First-principles data

When the BeP2(001) surface [P2_1/c] (film thickness 6.9 Å) is calculated with r²SCAN, the surface energy per unit area is 1.14 J/m2. When the Vac_Sr^{×} defect (6-fold site) in NiSr4O6 [R-3c] (calculated in a cell of 44 atoms) is calculated with r2SCAN+rVV10, the M_tot per cell is 2 μB and the maximum local spin moment is 0.252 μB. We ran PBEsol on the (010) surface of Li5NBr2 [Immm] (9.0 Å film) and found that its mean nearest-neighbour (NN) spacing is 2.053 angstrom, its slab thickness d between the centres of the outermost atoms is 8.006 angstrom and its min. internuclear distance is 1.860 angstrom. We ran r²SCAN on Pt12Al3Ga [P-42m] and found that its ΔH_f is -0.67 eV per atom. When a (11-20) film of BaNiF6 (about 11 Å thick, with Br for the outermost F) is calculated with PBEsol, the density of states within about 0.2 eV of the Fermi energy is 0.515 states/eV per atom, the spin polarization around the Fermi energy is -14.49 % and the maximum local spin moment is 1.706 μB. We ran vdW-DF2 on a neutral Mo-on-Hf antisite in HfTiMoSi6 [P2] (36-atom cell, from the pure elements) (remark: doubtful: it includes the strain energy of another functional's geometry) and found that its E_form is -0.31 eV. When a neutral In vacancy in In2Ga2PAs3 [P-4m2] (32-atom cell, from the pure elements) is calculated with MACE-MPA-0 (machine-learned potential), the E_form is 2.40 eV. We ran HSE06 on the Cu2NiRu(11-20) surface [R3m] (film thickness 6.4 Å) and found that its calculated electronic band gap is 0.00 eV.